[LDA] NiAgCu2 (I-4m2, #119), (100) slab, 7.4 Å thick: DOS within ~0.2 eV of EF = 0.625 states/eV per atom
[r2SCAN] hcp Lu, (11-20) slab, 5.2 Å thick: DOS within ~0.2 eV of EF = 1.834 states/eV per atom
[PBEsol] δ-AuSn, (10-10) slab, 7.5 Å thick (remark: doubtful): DOS within ~0.2 eV of EF = 0.576 states/eV per atom
[PBEsol] HfTaC2 (P4/mmm, #123), (110) slab, 6.8 Å thick: DOS within ~0.2 eV of EF = 0.270 states/eV per atom
[PBE+D3] AgAl (R-3m, #166), (10-11) slab, 5.1 Å thick (remark: doubtful): DOS within ~0.2 eV of EF = 0.353 states/eV per atom
[optB86b-vdW] fcc Hf, (110) slab, 4.7 Å thick: DOS within ~0.2 eV of EF = 1.424 states/eV per atom
[PBE] LuAuGe (P6_3mc, #186) (remark: doubtful): DOS within ~0.2 eV of EF = 0.126 states/eV per atom
[LDA (VWN)] L12 Pd3Fe, (111) slab, 6.7 Å thick: DOS within ~0.2 eV of EF = 1.027 states/eV per atom, degree of spin polarisation around EF = -48.19 %, largest on-site spin moment = 3.308 Bohr magnetons
[WC] CdO (Fm-3m), (110) surface, 6.7 Å film (remark: doubtful): DOS within ~0.2 eV of EF = 0.138 states/eV per atom
[LDA] orthorhombic RuB2, (100) slab, 5.7 Å thick: DOS within ~0.2 eV of EF = 0.364 states/eV per atom
[PBE] theta-Al2Cu (I4/mcm), (101) surface, 11.3 Å film: DOS within ~0.2 eV of EF = 0.379 states/eV per atom
[PBE] TiNbGe4 (Amm2, #38): DOS within ~0.2 eV of EF = 0.565 states/eV per atom